Computed values

According to r²SCAN, the (001) facet of cubic PdSbF₆ (#225) (4.2 Å film) has a mean nearest-neighbour distance of 1.956 angstrom, a film thickness measured between the outermost atomic centers of 3.734 angstrom and a minimum atomic pair distance r_min of 1.867 angstrom.
According to r²SCAN, the (100) facet of tetragonal Zr₂N₂O (#139) (12.0 Å film) has a surface energy of 1.1 J/m2.
At the GGA-PBEsol level, the (100) facet of monoclinic CsSbF₄ (#5) (11.3 Å film) shows an IP of 6.7 eV.
At the GGA-PBEsol level, a nitrogen substitutional on carbon in trigonal Ti₄Sn₂CP (#164) (1 in 4) shows an electronic density of states near the Fermi level (within about 0.4 eV) of 0.613 states/eV per atom.
At the r²SCAN level, monoclinic Ag₇AuGe₂Sb (#8) shows a compression modulus of 92 GPa.
At the HSE level, a (100) film of SnTe5 (about 11 Å thick, with S for the outermost Te) shows an electron work function of 5.9 eV.
According to r²SCAN, the (112̄0) facet of trigonal Nb₂CuCS₂ (#156) (8.3 Å film) has an electron work function of 4.6 eV.
At the r²SCAN level, rhombohedral Al₄ZrTi₂O₁₂ (#148) shows a me* of 2.75 m_0.